Computed values

Formula & Case & Method & Remark & Result \\
\hline
H/Si(110) (H-capped everywhere but the reacting site) & band of the Si-Si stretch of SiH3 bonded to Si (mixed with the Si-Si stretch of SiH2 bonded to two Si; motion of the slab's own bonds; one mode per cell) at the reacting site before the step Si2H5* → SiH* + SiH4(g) (at two bonded surface atoms (Si-Si2H5 and Si-H)), simulation cell of 1.3 nm² & r2SCAN+rVV10 & not checked against measurements; less sure, as it couples to atoms that were held & integrated IR absorption intensity per cell, polarised along the surface normal 0.3 km/mol \\
α-cristobalite SiO2(101) with 4.9 single silanols per nm² & band of the antisymmetric C-H stretch of CH3 bonded to Si (6 modes per cell) at the reacting site before the step O-SiMe3* + Sn(NMe2)4 → O-Sn(NMe2)3* + SiMe3(NMe2) (earlier: SiMe3(NMe2) binds at O-H and loses NMe2 as HNMe2), 1.6 nm² cell & r2SCAN+rVV10 & not checked against measurements & integrated IR absorption intensity per cell, polarised along the surface normal 17 km/mol \\
β-Si$_3$N$_4$(0001) with NH$_2$ and NH coverages of 6.0 and 6.0 nm⁻² & band of the scissor of NH2 bonded to Si (one mode per cell) at the reacting site after the step N-Hf(NH2)(NMe2)2* + NH3 → N-Hf(NH2)2(NMe2)* + HNMe2 (earlier: Hf(NMe2)4 binds at N-H and loses NMe2 as HNMe2, then NH3 replaces the grafted group's NMe2 with NH2, releasing HNMe2), simulation cell of 1.5 nm² & PBEsol & not checked against measurements; another conformer than in r2SCAN+rVV10; the product may have lower forms & integrated IR absorption intensity per cell, polarised along the surface normal 0.5 km/mol \\
uncovered (0001) face of ruthenium & band of the skeletal bend at C bonded to two C and four Ru (mixed with the antisymmetric Ru-C stretch of C bonded to two C and four Ru; antisymmetric Ru-C stretch of CH bonded to two C and two Ru; one mode per cell) at the reacting site after the step RuCp2 → C10H9Ru* + H* (RuCp2 dissociates at a C-H bond of a ring), simulation cell of 1.0 nm² & PBEsol & not checked against measurements; the product may have lower forms & integrated IR absorption intensity per cell, polarised along the surface normal 2.7 km/mol \\
amorphous InGaZnO$_4$ with 6.9 OH/nm² & band of the antisymmetric C-H stretch of CH3 bonded to Sn (6 modes per cell) at the reacting site before the step O-SnMe3* + H2O → O-SnMe2(OH)* + CH4 (earlier: SnMe4 binds at O-H and loses Me as CH4), simulation cell of 1.2 nm² & PBEsol & not checked against measurements; one small patch, and a learned potential made the glass; rough, from few k-points & total in-plane IR intensity per cell (both components added) 37 km/mol \\
uncovered (111) face of iridium & band of the C-C stretch of CH bonded to two C and Pt (mixed with the bend of CH bonded to two C and Pt; bend of CH bonded to two C, Ir and Pt; the highest in wavenumber of 3 such; one mode per cell) at the reacting site after the step Pt(MeCp)Me3 → C9H15Pt* + H* (Pt(MeCp)Me3 dissociates at a C-H bond of the ring's methyl), simulation cell of 1.0 nm² & rev-vdW-DF2 & not checked against measurements; the product may have lower forms & integrated IR absorption intensity per cell, polarised along the surface normal 0.4 km/mol \\
bare Mo(110) & band of the bend of SiH bonded to three Mo (the lower in wavenumber of 2 such; one mode per cell) at the reacting site before the step SiH3* → SiH2* + H* (earlier: SiH4 dissociates at its bond to H), 1.1 nm² cell & rev-vdW-DF2 & not checked against measurements & integrated IR absorption intensity per cell, polarised along the surface normal 1.1 km/mol \\
hydroxylated monoclinic HfO2(-111), with 2.3 terminal OH and 2.3 bridging OH per nm² & band of the bend of OH bonded to two Hf (the 3rd highest in wavenumber of 4 such; one mode per cell) at the reacting site after the step (O)2HfCl2* + H2O → (O)2HfCl(OH)* + HCl (earlier: HfCl4 binds at O-H and loses Cl as HCl, then the grafted group loses Cl as HCl to another O-H), 1.3 nm² cell & rev-vdW-DF2 & not checked against measurements; the product may have lower forms & integrated IR absorption intensity per cell, polarised along the surface normal 1.1 km/mol \\